DFT (r2SCAN) run on Fe4Pt5Ni in P4/mmm finished: net magnetization = 1.55 Bohr magnetons per atom
HSE12s run on AlPt2Ti, slab cut parallel to the (110) plane, about 8 Å thick, with In for the outermost Al finished: net magnetization = 0.25 Bohr magnetons per atom
DFT (r2SCAN) run on Mn2Zr2CGe2 in I4/mmm, (100) surface, 5.7 Å film finished: net magnetization = 0.98 Bohr magnetons per atom
DFT (PBEsol) run on Hf2MgNi2, slab cut parallel to the (100) plane, about 7 Å thick (on the ordered crystal's own axes), with Ti for the outermost Hf finished: net magnetization = 0.06 Bohr magnetons per atom
hybrid DFT (HSE06) run on cubic Al2FeMn in #225, (1 1 0) face, 4.1 Å film finished: net magnetization = 1.57 Bohr magnetons per atom
hybrid DFT (HSE06) run on perovskite O3VY in #62, (1 0 0) face, 5.6 Å film finished: net magnetization = 0.40 Bohr magnetons per atom
r2SCAN+rVV10+SOC run on monoclinic Br2ClCr in #12 finished: net magnetization = 0.75 Bohr magnetons per atom
DFT (PBEsol) run on MnN3SrZr, slab cut parallel to the (110) plane, about 9 Å thick (on the ordered crystal's own axes), with Ca for the outermost Sr finished: net magnetization = 0.17 Bohr magnetons per atom